Simulation summary

Calculations on CaGeSeO<sub>6</sub> [P312] with HSE06 yield a calculated energy gap of 5.1 eV.
With PET-MAD-S 1.6 (machine-learned potential), we obtain for the (001) facet of intermetallic Ag<sub>2</sub>CuIn<sub>4</sub> [C2/m] (film 10.8 angstroms in thickness) a surface energy γ of 0.7 J m⁻².
With LDA, we obtain for the (100) facet of GeSc<sub>2</sub>Te<sub>4</sub> [I-4m2] (film 5.9 angstroms in thickness) an E<sub>vac</sub> − E<sub>VBM</sub> of 5.3 eV.
With r2SCAN, we obtain for intermetallic Ca<sub>2</sub>TiIr<sub>3</sub> [P6<sub>3</sub>/mmc] a unit-cell parameter a of 5.606 Å and a lattice constant c of 7.969 Å.
With PBEsol, we obtain for the neutral Va<sub>Zn</sub> defect in intermetallic NbPd<sub>5</sub>Zn [P4/mmm] (28-atom supercell, elemental reference states) a ΔE<sub>f</sub> of 2.6 eV.
With SevenNet-l3i5 (machine-learned potential), we obtain for ordered Ta<sub>1.5</sub>Nb<sub>2.5</sub>Si<sub>3</sub> [Amm2] an E<sub>f</sub> of -0.4 eV atom⁻¹.
Calculations on Pd<sub>4</sub>La<sub>2</sub>As<sub>3</sub>Te [P-4m2] with r2SCAN yield an E<sub>f</sub> of -0.9 eV atom⁻¹.
Calculations on the (100) facet of PuCu<sub>2</sub>Si<sub>2</sub> (plutonium copper silicide) [I4/mmm] (film 5.9 angstroms in thickness) with PBEsol (remark: not the ground state) yield a work function φ of 4.0 eV.
With r2SCAN, we obtain for the Ni<sub>Cu</sub> defect in NaCuTiS<sub>3</sub> (sodium copper titanium sulfide) [Pnma] (1/8 substitution) a net spin magnetization integrated over the cell of 1 μ_B and a highest spin magnetic moment among all atomic sites of 0.738 μ_B.
With PBEsol, we obtain for the P<sub>Te</sub> defect (next to 5 La and 1 Te) in La<sub>3</sub>NTe<sub>3</sub> [C2/m] (doped with 16.7% phosphorus) a net spin magnetization integrated over the cell of 1 μ_B and a highest spin magnetic moment among all atomic sites of 0.307 μ_B.
With AM05, we obtain for the Sc<sub>Y</sub> defect in Y<sub>2</sub>Co<sub>3</sub>ZnGe<sub>4</sub> (yttrium cobalt zinc germanide) [C222] (1/6 substitution) (remark: doubtful: it includes the strain energy of another functional's geometry) a ΔE<sub>sub</sub> of 0.6 eV.
With PBEsol+DMFT, we obtain for the (100) facet of intermetallic FePt<sub>4</sub> [I4/m] (film 12.2 angstroms in thickness) a calculated energy gap of 0.0 eV.
Calculations on the Ga<sub>Bi</sub> defect in Bi<sub>2</sub>O<sub>2</sub>Se [I4/mmm] (1/10 substitution) with GW (G0W0 from r2SCAN) yield a calculated max. energy gap near E<sub>F</sub> of 1.260 eV and a calculated energy separation between the highest filled and lowest empty states of 1.260 eV.
With PBEsol, we obtain for the N<sub>O</sub> defect (next to 3 Nb) in TaNbO<sub>5</sub> (tantalum niobium oxide) [P2<sub>1</sub>/m] (doped with 10% nitrogen) (remark: doubtful) a net spin magnetization integrated over the cell of 0.458 μ_B and a highest spin magnetic moment among all atomic sites of 0.254 μ_B.
Calculations on the neutral Co<sub>Ni</sub> defect in intermetallic Zr<sub>4</sub>CoNi [I422] (24-atom supercell, elemental reference states) with r2SCAN+rVV10 yield a ΔE<sub>f</sub> of 0.4 eV.
With HISS+SOC, we obtain for the Bi<sub>Sb</sub> defect in Ag<sub>3</sub>SbSe<sub>3</sub> [R-3] (1/4 substitution) a calculated max. energy gap near E<sub>F</sub> of 1.137 eV and a calculated energy separation between the highest filled and lowest empty states of 1.137 eV.
Calculations on BaSrNiH<sub>4</sub> (barium strontium nickel hydride) [Cmcm] with PET-OMat-S (machine-learned potential) yield a G<sub>Hill</sub> of 16.61 GPa, a VRH Young's modulus of 42.34 GPa, a maximum zone-centre vibrational frequency of the computational cell of 1723 cm^-1, a mixing energy relative to Sr<sub>2</sub>NiH<sub>4</sub> and Ba<sub>2</sub>NiH<sub>4</sub> in the I4/mmm structure of 9.927 meV per atom, a Voigt-Reuss-Hill Poisson ratio ν<sub>VRH</sub> of 0.274 and a v<sub>L</sub> (polycrystal) of 3.557 km/s.
With LDA, we obtain for Te<sub>2</sub>AsPS [C2/m] (remark: doubtful: the cell and its end members may not have kept one structure) a mixing energy relative to Te<sub>2</sub>As<sub>2</sub>S and Te<sub>2</sub>P<sub>2</sub>S in the R-3m structure of 9.079 meV per atom.
Calculations on the Hf<sub>Ca</sub> defect (next to 3 Ba, 1 Ca and 4 Sr) in intermetallic Ba<sub>2</sub>Sr<sub>2</sub>Ca<sub>3</sub> [R-3m] (1/12 substitution) with vdW-DF-cx yield a density of states N(E) averaged over approximately E<sub>F</sub> ± 0.4 eV of 1.542 states/eV per atom.
With PBEsol, we obtain for Rb<sub>3</sub>CrH<sub>6</sub> (rubidium chromium hydride) [Fm-3m] a Voigt-Reuss-Hill Poisson ratio ν<sub>VRH</sub> of 0.252, a v<sub>L</sub> (polycrystal) of 3.615 km/s, a v<sub>t</sub> (polycrystal) of 2.081 km/s and a Debye temperature (elastic) of 269.5 K.
With Stillinger-Weber (force field), we obtain for S1 Se1 Te2 Zn4 [I-4, #82] a mean atomic volume of 25 A^3/atom.
With HSE12s, we obtain for As substituting for V in A15 V3Pd [Pm-3n] (1 in 24) a density of states N(E) averaged over approximately E<sub>F</sub> ± 0.4 eV of 0.737 states/eV per atom.
Calculations on the (11-20) surface of Hf3NbAl2C2 [P3m1] (8.0 Å film) with r2SCAN+SOC yield a density of states N(E) averaged over approximately E<sub>F</sub> ± 0.2 eV of 0.542 states/eV per atom.
With HSE06, we obtain for BaSr4O5 [C2/m] a closest atom–atom distance of 2.520 Å.
With TM, we obtain for the (010) facet of LuYO<sub>4</sub> (lutetium yttrium oxide) [Cm] (film 9.1 angstroms in thickness) (remark: doubtful: it includes the strain energy of another functional's geometry) a surface energy γ of 1.6 J m⁻².
With DD-PBE0, we obtain for the As<sub>O</sub> defect (6-fold site) in Cs<sub>2</sub>CaCd<sub>2</sub>O<sub>4</sub> (cesium calcium cadmium oxide) [C2/m] (1/12 substitution) a calculated max. energy gap near E<sub>F</sub> of 2.023 eV, a calculated energy separation between the highest filled and lowest empty states of 2.023 eV, a net spin magnetization integrated over the cell of 1 μ_B and a highest spin magnetic moment among all atomic sites of 0.449 μ_B.
Calculations on the S<sub>Te</sub> defect in AgAuTe (silver gold telluride) [C2/m] (doped with 12.5% sulfur) with PBEsol yield a density of states N(E) averaged over approximately E<sub>F</sub> ± 0.4 eV of 0.212 states/eV per atom.
Calculations on Y<sub>4</sub>N<sub>2</sub>STe<sub>2</sub> [C2/m] with PBEsol yield an average electron effective mass of 0.55 m_0.
With LDA, we obtain for the (100) facet of intermetallic Ir<sub>3</sub>Ni [I4/mmm] (film 5.6 angstroms in thickness) (remark: doubtful: it includes the strain energy of another functional's geometry) a surface energy γ of 3.6 J m⁻².
Calculations on the neutral Va<sub>Au</sub> defect (next to 6 Au, 4 Cu and 2 Ga) in intermetallic Au<sub>6</sub>Cu<sub>3</sub>Ga<sub>2</sub> [P-1] (periodic cell with 33 atoms) with HSE06 yield a density of states N(E) averaged over approximately E<sub>F</sub> ± 0.4 eV of 0.241 states/eV per atom.
Calculations on the neutral Cu<sub>i</sub> defect in WTaSSe<sub>3</sub> [P-3m1] (periodic cell with 36 atoms) with HSE06 yield a density of states N(E) averaged over approximately E<sub>F</sub> ± 0.4 eV of 0.302 states/eV per atom.
With PBEsol, we obtain for the (101) facet of ordered Ta<sub>0.2</sub>Nb<sub>0.8</sub>Ru [P4/m] (film 11.2 angstroms in thickness) a density of states N(E) averaged over approximately E<sub>F</sub> ± 0.2 eV of 0.863 states/eV per atom.